Calculated properties

Within r²SCAN+rVV10, TiO2:Sb (anatase, 4 Sb in place of Ti plus 1 vacant Ti site per 12 f.u.) (lowest arrangement found, stress-free, space group P1, the ideal anatase cell's axes a ≤ b) (remark: not checked against measurements; includes local shifts around the defects) is found to have an average polar displacement of Ti along a of 0.020 Å, an average Ti polar off-centering along b of 0.023 Å, a mean Ti polar displacement along the c axis of 0.005 Å and an ionic polarization calculated from formal charges of 3.0 μC cm⁻².

perovskite CaTiO3 with 1 Na for Ca and 1 Ta for Ti in 8 formula units (one quasi-random cell, stress-free, space group P1, pseudocubic axes a ≤ b ≤ c) was studied in DFT-LDA (remark: not checked against measurements; the perovskite cell's tilts and polarity may come from its cation order; includes local shifts around the defects), where its average polar displacement of Ti along a equals 0.007 Å, its average Ti polar off-centering along b equals 0.003 Å and its mean Ti polar displacement along the c axis equals 0.052 Å.

perovskite BaTiO3 with 1 Sr for Ba and 1 Hf for Ti in 8 formula units (one quasi-random cell, stress-free, space group R3m, pseudocubic axes a ≤ b ≤ c) was studied in DFT-LDA (remark: not checked against measurements; includes local shifts around the defects), where its average polar displacement of Ti along a equals 0.081 Å, its average Ti polar off-centering along b equals 0.081 Å and its mean Ti polar displacement along the c axis equals 0.081 Å.

Within r²SCAN+rVV10, indium- and fluorine-doped TiO2 anatase (1 In in place of titanium and 1 F in place of oxygen in 16 formula units) (lowest arrangement found, stress-free, space group Pmm2, the ideal anatase cell's axes a ≤ b) (remark: not checked against measurements; includes local shifts around the defects) is found to have an average polar displacement of Ti along a of 0.000 Å, an average Ti polar off-centering along b of 0.000 Å and a mean Ti polar displacement along the c axis of 0.017 Å.

rutile-type TiO2 with 1 substitutional La on the Ti sublattice and 1 interstitial Li per 16-formula-unit cell (lowest arrangement found, stress-free, space group P1, the ideal rutile cell's axes a ≤ b) was studied in r²SCAN+rVV10 (remark: not checked against measurements; the rutile cell is partly reconstructed; the rutile cell can't hold a distortion that may lower it; undoped rutile TiO2 comes out much too soft; includes local shifts around the defects), where its average polar displacement of Ti along a equals 0.025 Å, its average Ti polar off-centering along b equals 0.024 Å, its mean Ti polar displacement along the c axis equals 0.006 Å and its ionic polarization calculated from formal charges equals 7.5 μC cm⁻².

perovskite-phase BaTiO3 with 1 zinc substituted for titanium and 1 oxygen vacancy for every 8 formula units (lowest arrangement found, stress-free, space group Cm, pseudocubic axes a ≤ b ≤ c) was studied in r²SCAN+rVV10 (remark: not checked against measurements; includes local shifts around the defects), where its average polar displacement of Ti along a equals 0.059 Å, its average Ti polar off-centering along b equals 0.059 Å and its mean Ti polar displacement along the c axis equals 0.074 Å.

Within DFT (PBEsol), anatase TiO2:Al,V (1 Al and 1 V at Ti sites, 16-formula-unit cell) (lowest arrangement found, stress-free, space group Pm, the ideal anatase cell's axes a ≤ b) (remark: not checked against measurements; includes local shifts around the defects) is found to have an average polar displacement of Ti along a of 0.000 Å, an average Ti polar off-centering along b of 0.006 Å and a mean Ti polar displacement along the c axis of 0.000 Å.

a perovskite CaTiO3/CaZrO3 (111) superlattice (2 and 2 cation planes in turn, stress-free, space group Pc, pseudocubic axes a ≤ b ≤ c) was studied in DFT (PBEsol) (remark: not checked against measurements), where its average polar displacement of Ti along a equals 0.015 Å, its average Ti polar off-centering along b equals 0.006 Å, its mean Ti polar displacement along the c axis equals 0.006 Å and its ionic polarization calculated from formal charges equals 0.6 μC cm⁻².

Within r²SCAN+rVV10, rutile TiO2 with 1 Ga for Ti and 1 Sb for Ti in 16 formula units (lowest arrangement found, stress-free, space group Fmm2, the ideal rutile cell's axes a ≤ b) (remark: not checked against measurements; undoped rutile TiO2 comes out much too soft; includes local shifts around the defects) is found to have an average polar displacement of Ti along a of 0.000 Å, an average Ti polar off-centering along b of 0.000 Å and a mean Ti polar displacement along the c axis of 0.008 Å.

a perovskite BaTiO3/CaTiO3 (001) superlattice (1 and 1 cation planes in turn, stress-free, space group Pmm2, pseudocubic axes a ≤ b) was studied in r²SCAN+rVV10 (remark: not checked against measurements), where its average polar displacement of Ti along a equals 0.000 Å, its average Ti polar off-centering along b equals 0.205 Å and its mean Ti polar displacement along the c axis equals 0.000 Å.